Crystal & Symmetry & System & Method & Remark & Result \\
\hline
a-In–Ga–Zn–O with cation ratio In:Ga:Zn = 3:1:2 & - & O atom (bonded to 3 In and 1 Zn; 3.88 Å from the defect) at an O vacancy holding one H (charge -1; as H on metal; the missing O was bonded to 2 In and 1 Ga; nearest metals Ga at 1.8 Å, In at 2.2 Å, In at 2.4 Å, Ga at 3.4 Å and Zn at 3.5 Å) & HSE06 on r²SCAN geometries & such values missed their lab check; a learned potential made the glass; it may ionize in a larger cell; metals trap two of the electrons, and in HSE06 such forms are almost never as stable as charge +1 & quadrupole coupling C_Q of ¹⁷O -1.54 MHz \\
stepped H-terminated 4H-SiC(000$\bar{1}$) surface with bilayer-high steps & - & reaction SiCl2(g) + H* → SiHCl2* (insertion in a surface bond) at a surface Si atom at a step's edge, cell cross-section 2.62 nm² parallel to the surface & rev-vdW-DF2//r²SCAN+rVV10 & not checked against measurements & adsorption energy before reaction (negative if bound) -0.70 eV; reaction energy (from the separated reactants to the product) -1.43 eV \\
coherent rutile TiO$_{2}$/ZrO$_{2}$ multilayer with periodic (001) stacking & - & 7 and 1 cation planes in turn, stress-free, space group Pmna, the ideal rutile cell's axes a ≤ b & DFT (LDA) & the same calculation in PBEsol on the r2SCAN+rVV10 structure missed its lab check; one mode may be slightly unstable & optical permittivity along a 6.93; optical permittivity along b 6.93; optical permittivity along c 8.17 \\
Mg and V co-doped wurtzite AlN (25% and 12.5% of cation sites, respectively) & - & 0 GPa, Al$_{30}$Mg$_{12}$V$_{6}$N$_{48}$ quasirandom supercell, single configuration & DFT-r2SCAN & not checked against measurements & lattice constant a 3.183 Å; lattice constant c 5.033 Å \\
the gas-phase ion-pair formation e⁻ + Te(OMe)2 → Te(OMe)⁻ + OCH3⁺ (rearranged) + e⁻ & - & - & r²SCAN-D4//ωB97X-D3(BJ) & not checked against measurements & thermochemical threshold energy at 0 K 7.80 eV \\
Ti & P6$_{3}$/mmc & O atoms randomly occupying interstitial sites, c = 6.2/100 per lattice site & DFT-PBEsol & - & density 4.79 g/cm³; volume change from the perfect crystal with as many sites (uncertain by 0.5 points or more) 1.3 % \\
BH$_{3}$/Rh(111) with 1.3 acac nm⁻² preadsorbed & - & 1.57 nm² cell, acac: acetylacetonate & RPBE//rev-vdW-DF2 & the same calculation in rev-vdW-DF2 missed its lab check on clean surfaces; the clean surface's cell may differ in width & change in adsorption energy from the clean surface (positive if weaker) 0.06 eV \\
cubic In$_{2}$O$_{3}$ & - & N replacing O (N$_{O}$), ground-state configuration in each charge state & DFT-HSE06 & the supercell may bias an open shell's anisotropy; not checked against measurements & slope of the formation energy with tensile biaxial strain in the (001) plane (charge +2, Fermi level at the valence band top, minimum over orientations) -120 meV/%; slope of the formation energy with tensile biaxial strain in the (001) plane (charge +2, Fermi level at the valence band top, maximum over orientations) -11 meV/%; slope of the formation energy with tensile strain under uniaxial stress along [110] (charge +2, Fermi level at the valence band top, minimum over orientations) -49 meV/%; slope of the formation energy with tensile strain under uniaxial stress along [110] (charge +2, Fermi level at the valence band top, maximum over orientations) 34 meV/% \\
amorphous SiO$_{2}$ with 4.1×10¹⁴ OH/cm² & - & reaction PH2(tBu) → C4H10P* + H* (by P-H scission, with the H going to the surface's O, opening one of the surface's Si-O bonds; PH2(tBu) = (tert-butyl)phosphine), cell footprint 1.45 nm² & ωB97M-V//r²SCAN+rVV10 & not checked against measurements; one patch of a glass that a learned potential made; the slab has a lower form & reaction energy (from the separated reactants to the adsorbed products) 0.50 eV \\
reaction Al(N(CH3)2)(C2H5)2* → Al(N(CH3)2)(C2H5)* + C2H5* on Al-terminated Al3Ta(110) & - & - & RPBE//rev-vdW-DF2 & this method puts whole depositions too far uphill & reaction energy (each species adsorbed separately) -0.21 eV \\
a free-standing (112) film of 8 cation layers cut from tetragonal (P42/nmc) Hf0.5Zr0.5O2 & - & indexed on a 3.6 × 3.6 × 5.2 Å cell, Hf and Zr in alternate planes, with 3 H2O taken up on each face per 37 Å² cell & r²SCAN on r²SCAN+rVV10 geometries & not checked against measurements & energy of the crystal that it was cut from relative to the bulk monoclinic (P21/c) phase 114.1 meV per cation \\
a-In–Ga–Zn–O with cation ratio In:Ga:Zn = 1:1:2 & - & O atom (bonded to 1 Ga and 3 Zn; 2.88 Å from the defect) at an O vacancy holding one H (charge -1; as H on metal; the missing O was bonded to 1 In and 2 Zn; nearest metals Zn at 1.9 Å, Zn at 2.3 Å, Zn at 2.9 Å, In at 2.9 Å and Zn at 3.3 Å) & DFT-r2SCAN & such values missed their lab check; a learned potential made the glass; it may ionize in a larger cell; metals trap two of the electrons, and in HSE06 such forms are almost never as stable as charge +1; includes a lasting rearrangement of the glass & quadrupole coupling C_Q of ¹⁷O -2.51 MHz; field-gradient asymmetry η 0.72 \\
the reaction CH2CHCH(CH2)O* → CH2CHCHCH2* + O* on Mo(110) & - & - & harmonic transition-state theory on optB88-vdW//rev-vdW-DF2 & the same calculation in rev-vdW-DF2 missed its lab check on barriers & log10 of the forward rate constant in s⁻¹ (200 °C) 12.6; log10 of the forward rate constant in s⁻¹ (300 °C) 12.7; log10 of the forward rate constant in s⁻¹ (400 °C) 12.8; log10 of the backward rate constant in s⁻¹ (300 °C, per site at unit coverages) -4.6 \\
Ru(0001) (clean surface) & - & Cl atom (bonded to 3 Ru of the surface; one of 3 alike) of the adsorbed product of the step MoCl3* → MoCl2* + Cl* (earlier: MoCl5 dissociates at its bond to Cl, then the fragment gives Cl to the face), adsorbed at an areal density of 0.99/nm² & RPBE ΔSCF on r²SCAN+rVV10 geometries & not checked against measurements; the product may have lower forms & core-level Cl 2p3/2 binding-energy shift (relative to Cl bonded to H in gaseous HCl, after adding the adsorbate-free surface's work function) -3.63 eV \\
bare Cu(111) slab & - & reaction [C5H7O2]* + Hf(NMe2)4 → NMe2* + [C5H7O2]Hf(NMe2)3* (Hf(NMe2)4 = tetrakis(dimethylamido)hafnium) at a full inhibitor layer of acetylacetone (enol) (bound by Hacac → C5H7O2* + ½ H2; 2.7 per nm²), at a gas pressure of 10 Pa, in a 1.48 nm² simulation cell & transition-state theory on rev-vdW-DF2//r²SCAN+rVV10 & not checked against measurements; a product has no bond to the surface, and might desorb; an unconfirmed saddle; with estimated vibrations & log10 of the reverse rate constant in s⁻¹ (250 °C) 0.9 \\
TiSi$_{2}$ (titanium silicide) & Fddd & (011) facet, outer planes as cut: Si2/Si2/Ti2/Si2 at depths of 0.0/1.0/2.0/3.0 Å, axes: 4.8 × 8.3 × 8.5 Å & r²SCAN+rVV10//rev-vdW-DF2 & not checked against measurements & surface energy (at mid-range chemical potentials) 2.17 J/m2 \\
reaction Ir(EtCp)(chd)* → Ir(chd)* + (EtCp)* on Ir(111) precovered with 1.2 (EtCp) per nm² & - & 1.61 nm² cell, chd: 1,3-cyclohexadiene & rev-vdW-DF2 & this method missed its lab check on clean surfaces' barriers; DFT didn't follow the whole path; the saddle is mainly another motion than the bond's breaking; the clean surface's value is doubtful & energy of the transition state less that on the clean surface, both relative to the gas 0.57 eV \\
4H-SiC (P63mc) with As on 0.781% of the C sites (3.8×10²⁰ cm⁻³) & - & periodic array of neutral dopants, site beside 4 Si (hexagonal), at the undoped r2SCAN lattice, site symmetry 3m, no spin-orbit coupling & TASK on r²SCAN geometries & not checked against measurements; another form is close in energy, and other methods may prefer it & dopant scattering potential for electrons (rms matrix element times cell volume, between states 1.18 Å⁻¹ apart and 0.00 eV from the band edge) 160 eV Å³ \\
Re single atom on defective free-standing 1H-MoS$_{2}$ monolayer with a four-atom vacancy (1 Mo + 3 neighbouring S) cut from the upper side & - & adsorbed from above, 77-atom sheet supercell & HSE06+rVV10 on r²SCAN+rVV10 geometries & - & highest filled level relative to the vacuum (on the atom's side) -6.03 eV; lowest empty level relative to the vacuum (on the atom's side) -5.23 eV \\
hydrogenated amorphous silicon carbonitride (SiCN:H) with 39% H (modelled as Si36N22C28H54) & - & reaction Si-N + CH3OH → Si-OCH3 + H-N of one molecule with one Si-N bond, at one 1.72 Å bond picked as typical, with the attacked Si bonded to 2 N and 2 C, and the leaving N to 3 Si at angles of 113° and 121° to the bond & r²SCAN+rVV10 & barely checked against measurements; the glass is a bond-switching model; probably about 0.2 eV too low, to judge by coupled cluster on molecules; the attacked bond doesn't fully break & transition-state energy (relative to the free gas and the empty glass) 1.62 eV; activation barrier (from the molecule's lowest state beside the bond) 2.21 eV \\
F_O defect in amorphous InGaZnO$_{4}$ with a low mass density of 5.53 g cm⁻³ & - & O site originally coordinated by Ga (1.87 Å) and three In (2.11, 2.24 and 2.42 Å) & DFT-r2SCAN & a learned potential made the glass; not checked against measurements; one site in one model; includes a lasting rearrangement of the glass & reaction energy of filling the O vacancy (negative if favourable) (from ½F2, charge 0 when empty and +1 when filled, Fermi level at the conduction band minimum) -4.76 eV; reaction energy of filling the O vacancy (negative if favourable) (from ½F2, charge +2 when empty and +1 when filled, Fermi level at the conduction band minimum) -4.36 eV \\
elementary step Ti(NH)F$_{3}$* → Ti(NH)F$_{2}$* + F* at the N/Ti-terminated (100) surface of TiN & - & - & rev-vdW-DF2 & this method puts whole depositions too far uphill & reaction energy (each species adsorbed separately) 0.83 eV \\
amorphous indium zinc oxide with an atomic In:Zn ratio of 2:1 & - & In atom (bonded to 5 O; 3.58 Å from the defect) at an O vacancy holding one H (charge -1; as H on metal; the missing O was bonded to 3 In; nearest metals In at 1.5 Å, In at 2.1 Å, In at 2.4 Å, Zn at 2.4 Å and In at 3.6 Å) & DFT-r2SCAN & not checked against measurements; a learned potential made the glass; it may ionize in a larger cell; metals trap two of the electrons, and in HSE06 such forms are almost never as stable as charge +1; includes a lasting rearrangement of the glass; without the cell's charged background, about 0.2 eV higher per unit of positive charge; with the core hole its sign may differ & initial-state In 1s binding-energy shift (relative to its element's mean in the defect-free film) 0.30 eV; initial-state In 1s binding-energy shift (relative to the same atom without the defect) 0.06 eV \\
a-C:H (36 at.% H, C$_{96}$H$_{54}$) & - & one N2 molecule, lowest-energy interstitial site of one cell, centre 2.69 Å from the nearest pristine host atom, shortest contact with the host N···H 2.62 Å, static configuration & r²SCAN+rVV10 & the glass is a bond-switching model; for the intact gas, which may also react with the glass & harmonic wavenumber of the guest with the glass held still (highest mode) 2480 cm-1; harmonic wavenumber of the guest with the glass held still (2nd highest mode) 120 cm-1; harmonic wavenumber of the guest with the glass held still (3rd highest mode) 100 cm-1; harmonic wavenumber of the guest with the glass held still (4th highest mode) 70 cm-1; harmonic wavenumber of the guest with the glass held still (5th highest mode) 40 cm-1 \\